4-layer stack of H-MoTe2 in AbA CaC AbA BaB stacking, sites lettered from the bottom, anions in capitals by rev-vdW-DF2 with spin-orbit coupling (remark: not checked against measurements) => difference in mean electrostatic potential at the atomic sites (layer 2 minus layer 1, counted from the bottom) 62.1 mV, difference in mean electrostatic potential at the atomic sites (layer 3 minus layer 2, counted from the bottom) -53.7 mV, difference in mean electrostatic potential at the atomic sites (layer 4 minus layer 3, counted from the bottom) -10.2 mV
reaction Ni(Me-amd)2* → Ni(Me-amd)* + Me-amd* on Al/Ni-terminated NiAl(110), Me-amd: N,N'-dimethylacetamidinate by RPBE//rev-vdW-DF2 (remark: this method puts whole depositions too far uphill) => energy of reaction with all species adsorbed separately -0.51 eV
a-In–Ga–Zn–O with cation ratio In:Ga:Zn = 2:1:2, O atom (neighbours Ga at 1.93 Å (which has 4 O), Zn at 1.98 Å (4 O), Zn at 1.99 Å (5 O), In at 2.17 Å (6 O); 2.52 Å from the defect) at an O vacancy (charge 0; the missing O was bonded to 1 In, 1 Ga and 2 Zn; nearest metals Zn at 1.5 Å, Ga at 1.7 Å, In at 1.9 Å, Zn at 2.6 Å and Zn at 3.6 Å) by r2SCAN with a full core hole (remark: such values missed their lab check; a learned potential made the glass) => defect-induced shift of the same atom's O K-edge onset -0.43 eV, O K-edge XAS centroid shift vs. the same atom in the defect-free structure 0.02 eV
O-site vacancy in the amorphous phase of Ga2O3 by HISS + transition-state theory with r2SCAN prefactors (remark: a learned potential made the glass; not checked against measurements) => standard deviation over samples of the activation energy of the defect's diffusivity at charge +2, 100 to 400 °C 0.28 eV
defect complex of an oxygen vacancy and an added sulfur atom near the a-Al2O3/a-InGa3Zn2O8 heterointerface, 0.3 Å into the amorphous InGa3Zn2O8 from interface 1 by HISS (remark: one site in one model; includes a wider rearrangement of the stack; not checked against measurements) => E_b(S) at constant q = +1 (vs. free S atom, E_b > 0 means bound) 2.40 eV
uncovered (0001) face of ruthenium, surface Ru atom (bonded to 9 Ru, and to Hf of the adsorbate; level with the adsorbate-free surface's top heavy atom) beside reacted HfCp2Me2 (split into C11H13Hf (on Ru) and CH3 (on Ru)), coverage 0.99 per nm² by r2SCAN on r2SCAN+rVV10 geometries (remark: other products may be lower) => ground-state partial charge on Ru from Bader analysis -0.25 e, QTAIM charge of Ru in the presence of the core hole, including the hole's charge -0.51 e
SiH3Cl on an otherwise clean Cu(111) surface, coverage 1.14 per nm², reacted: split into SiH2Cl (on Cu) and H (on Cu), 1 Si-H bond opened by r2SCAN+rVV10 (remark: this method missed its lab check; other products may be lower) => adsorption energy of the reacted state relative to the gas-phase molecule (negative if exothermic) -1.24 eV
monoclinic O2Zr (P21/c), Sr_{Zr} defect by HSE06 (remark: this charge state isn't settled) => r_min(Sr–O), charge state q = +2 2.31 Å, Sr off-site displacement, q = +2 0.75 Å, r_min(Sr–O), charge state q = +1 2.30 Å, Sr off-site displacement, q = +1 0.25 Å, r_min(Sr–O), charge state q = 0 2.29 Å, Sr off-site displacement, q = 0 0.18 Å
amorphous gallium-zinc oxide (1:5 Ga:Zn), Zn atom (neighbours O at 1.95, 1.96, 2.06, 2.12 and 2.31 Å; nearest metal Zn at 2.87 Å), defect-free, quenched sample 2 by r2SCAN ΔSCF (remark: not checked against measurements; a learned potential made the glass) => Zn 2p core-level binding energy shift relative to the Zn average in the defect-free film -0.06 eV
gaseous Si(OH)3(OEt), name: ethoxytrihydroxysilane by binary-encounter-Bethe (BEB) theory on Hartree-Fock orbitals with an ωB97M-V threshold (remark: not checked against measurements) => total electron ionization (EI) cross-section maximum 13.9 Å², electron ionization (EI) cross-section peak energy 90 eV
amorphous Al2O3 with 7.2 OH per 100 Å² of surface, reaction [C5H7O2]* + Mo(C6H6)2 → [C5H7O2]Mo(C6H6)* + C6H6 at a full inhibitor layer of acetylacetone (enol) (bound by Hacac + OH* → C5H7O2* + H2O; 3.6 per nm²), 1.11 nm² cell by r2SCAN+rVV10 (remark: not checked against measurements; from a constrained structure, not a true saddle; one patch of a glass that a learned potential made; the slab has a lower form; the top may be a constrained point on the way into the layer; the true top may be higher) => activation barrier relative to the adsorbed state 2.00 eV
single Bi atom on free-standing ML 1H-WSe2 with an in-plane Se divacancy, both vacancies in the top face at adjacent sites by HSE06+rVV10 on r2SCAN+rVV10 geometries (remark: not checked against measurements) => through-layer migration barrier for an atom landing on the upper face, relative to its landing site 6.86 eV, crossing barrier from the lower face to the upper face, with the landed adatom as initial state 3.69 eV
P42/nmc tetragonal ZrO2, Lu on 12.5% of cation sites, compensating O vacancies on 3.12% of O sites, stress-free, one quasi-random Zr28Lu4O62 cell by LDA (remark: the same calculation in r2SCAN+rVV10 missed its lab check) => mean static dielectric constant at fixed strain 32.6, smallest eigenvalue of the static ε_r tensor at zero strain change 26.2, intermediate principal static dielectric constant (strain-clamped) 34.7, highest principal static relative permittivity at constant strain 36.9
bixbyite Y2O3(111) with a bridging hydroxyl coverage of 3.1 OH/nm², reaction O-H* + MoO2Cl2 → O-MoO2Cl* + HCl (first ligand exchange), 1.94 nm² cell by r2SCAN+rVV10 (remark: this method missed its lab check on barriers; a higher saddle may lie on the way; a lower path may exist) => E_a from the adsorbed state 1.91 eV, transition-state energy relative to the separated reactants -1.11 eV, E_a,rev (from adsorbed products) 0.44 eV
Ca-substituted perovskite SrHfO3 (6 Ca on Sr sites per 8 formula units), one quasi-random cell, stress-free, space group P21/m by r2SCAN+rVV10 (remark: not checked against measurements) => greatest distance of any O atom from its ideal site 0.62 Å
surface reaction TaNBr2(ads) → TaBr2(ads) + N(ads) on ε-TaN(10-11) with N termination by harmonic transition-state theory on optB88-vdW//rev-vdW-DF2 (remark: the same calculation in rev-vdW-DF2 missed its lab check on barriers; the saddle has no imaginary mode on a rigid slab) => log10 of the forward rate constant in s⁻¹ at 200 °C -3.9, log10 of the forward rate constant in s⁻¹ at 300 °C -0.9, log10 of the forward rate constant in s⁻¹ at 400 °C 1.2, log10 of the reverse rate constant in s⁻¹ at 300 °C, per site at unit coverages 9.4
(101) surface of α-cristobalite SiO2 with a single-silanol density of 4.9 nm⁻², O atom (in C4H11O3Si; bonded to H and Si; accepting an H bond from O) of the adsorbed product of the step O-Si(OEt)3* + H2O → O-Si(OH)(OEt)2* + EtOH (earlier: Si(OEt)4 binds at O-H and loses OEt as EtOH), coverage 0.61 per nm² by PBEsol ΔSCF on r2SCAN+rVV10 geometries (remark: its lab check passed, but had no case like this; the product may have lower forms) => E_B(O 1s) (adsorbate-free surface E_vac = 0, calibrated to one experimental line) 538.82 eV, ΔE_B(O 1s) relative to the substrate line 0.88 eV
monoclinic Hf0.5Zr0.5O2, space group P21/c, with Ti substituted on 6.25% of the cation sublattice, stress-free, one quasi-random Hf15Zr15Ti2O64 cell by r2SCAN+rVV10 => crystal density 7.810 g cm⁻³, effective polar-mode frequency 341 cm⁻¹
H2 adsorbed on Mo(321) precovered with 10.8 F per nm², 1.11 nm² cell by RPBE//rev-vdW-DF2 (remark: the same calculation in rev-vdW-DF2 missed its lab check on clean surfaces) => ΔE_ads (negative for stable adsorption) 0.01 eV
Ni (Fm-3m), Ar on Ni's site at the 1/2⟨110⟩ edge dislocation, Burgers vector 1/2⟨110⟩, line along ⟨112⟩, glide plane (111), one defect per 8.7 Å of line by r2SCAN on RPBE geometries (remark: this method missed its lab check) => defect–dislocation binding energy, positive for attraction 1.42 eV
InGaZnO4 (space group R3m) doped with 3.1×10²¹ cm⁻³ Ge on 25% of the In sites, crystal with Ga and Zn in separate layers, periodic array of neutral dopants, at the undoped r2SCAN lattice, no spin-orbit coupling by TASK on r2SCAN geometries (remark: the same calculation in HSE06 missed its lab check) => Fermi energy referenced to the VBM 4.121 eV, optical band gap widening 1.459 eV, electron optical effective mass 0.660 m_0, ω_p (unscreened) 2.53 eV
hydrogenated amorphous silicon nitride (SiN:H) with 20% H (modelled as Si44N62H26), reaction Si-N + H2 → Si-H + H-N of one molecule with one Si-N bond, at one 1.8 Å bond picked as typical, with the attacked Si bonded to 4 N, and the leaving N to 3 Si at angles of 113° and 140° to the bond, in the product by r2SCAN+rVV10 (remark: the glass is a bond-switching model) => Si–N distance (attacked atom to leaving atom) 2.95 Å, Si–H attack distance (target atom to the attacking atom of the molecule) 1.43 Å, interatomic distance between the reacting molecule's attacking H and the migrating H 2.53 Å, N···H distance (leaving atom to transferred atom) 1.02 Å
2-atom Ta cluster on a free-standing MoS2 monolayer with 1/16 of the top-layer S atoms removed, lowest form found, unreacted with the surface by rev-vdW-DF2 (remark: the same calculation in r2SCAN+rVV10 missed its lab check; each separated part has a vacancy of its own; rests on an intact structure that is metastable against reacting with the surface; the program warned about an electronic state; the flat form isn't level) => −E_form per atom of the adsorbed cluster, relative to isolated adatoms (positive = stable) -0.41 eV, energy to remove one atom from the cluster as an isolated adatom -0.83 eV
GaInO4Zn (P2/m), V_{In}–H_{i} complex, with its cations ordered, in its lowest form at each charge by HSE06 (remark: the supercell may bias an open shell's anisotropy; not checked against measurements) => thermodynamic transition level ε(-1/-2) relative to the valence band maximum at a hydrostatic volumetric strain of -1.5% 1.258 eV, thermodynamic transition level ε(-1/-2) relative to the valence band maximum at a hydrostatic volumetric strain of +1.5% 1.291 eV, defect level E(-1/-2) − E_v, (001) biaxial strain of -2% 1.334 eV, defect level E(-1/-2) − E_v, (001) biaxial strain of +2% 1.206 eV, thermodynamic transition level ε(-1/-2) relative to the valence band maximum, uniaxial stress along [100] giving -1% strain 1.287 eV, thermodynamic transition level ε(-1/-2) relative to the valence band maximum, uniaxial stress along [100] giving +1% strain 1.260 eV
pair of neutral Tc and W atoms in vacuum, lowest electronic state found, head-on collision, by centre-of-mass energy by scalar-relativistic CCSD(T) (remark: not checked against measurements; lacks spin-orbit coupling, which matters here; less sure, as one determinant describes the pair poorly) => minimum approach distance at an energy of 1 eV 1.635 Å
free-standing rutile (P42/mnm) SnO2(100) slab with 6 cation layers, 2×1 cell, with 1 NH3 taken up on each face per 30 Å² cell by LDA on r2SCAN+rVV10 geometries (remark: not checked against measurements) => surface energy σ (mean of both faces, relative to the crystal and free NH3 at 0 K) 0.4 J m-2, relative energy (bulk P42/mnm rutile plus free NH3 at 0 K taken as zero) 131.8 meV per cation, integral adsorption energy per NH3, starting from the uncovered film (negative for exothermic uptake) -2.124 eV
HfO2 in the monoclinic P21/c phase, clamped to the polar phase's (111) plane at -3% biaxial strain, in its own lowest orientation by r2SCAN (remark: not checked against measurements; the monoclinic phase is strongly distorted) => shortest edge length of the pseudo-cubic unit cell 5.017 Å, intermediate-length cell edge in the pseudocubic setting 5.140 Å, max(a_pc, b_pc, c_pc) 5.344 Å
the gas-phase reaction AlMe2Cl(py) → AlMe2Cl + pyridine, py: pyridine by ωB97M(2)//PBE0-D3(BJ) (remark: this method missed its lab check) => reaction enthalpy for bond cleavage at 298 K 126.2 kJ/mol
ZrO2 in the antipolar Pbca structure, dual-substituted on the cation sublattice with 12.5% Y and 12.5% Nb, stress-free, one quasi-random Zr24Y4Nb4O64 cell by HSE06 on r2SCAN+rVV10 geometries (remark: not checked against measurements) => calculated E_gap (counting any defect levels) 4.5 eV
A-type La2O3, V_{O}–V_{O} complex, charge -2, spin 1, on the O site with 6 La at a mean 2.73 Å and the O site with 4 La at a mean 2.39 Å, about Cs symmetry by DD-PBE0 on HSE06 geometries => integrated spin density summed over all La sites 1.32 electrons, integrated spin density summed over all O sites 0.68 electrons
P21/c HfO2 with 12.5% of the cations replaced by Al and 12.5% by Nb, stress-free, one quasi-random Hf24Al4Nb4O64 cell by r2SCAN+rVV10 (remark: not checked against measurements) => orientationally averaged ε_∞ 4.68
wurtzite Al0.75Sc0.25N with 8.33% Mg and 8.33% Hf on the cation sublattice, stress-free, one quasi-random Al28Sc12Hf4Mg4N48 cell by r2SCAN+rVV10 => ECN of Al 3.9, mean bond length at Al sites 1.905 Å, ECN of Hf 4.0, mean bond length at Hf sites 2.040 Å, ECN of Sc 4.0, mean bond length at Sc sites 2.084 Å